First-principles data

## ScAl (Pm3̄m), vacancy-assisted calcium migration, substituting for Sc, as a complex with a vacant Sc site
r2SCAN results
QTAIM (Bader) net atomic charge of Ca at the saddle point: 1.17 e
magnetic moment of Ca at the transition state: 0 μB
V_rel (saddle point): 8.6 Å3
shortest Ca–Al separation in the transition-state geometry: 2.95 Å
shortest Ca–Sc separation in the transition-state geometry: 3.21 Å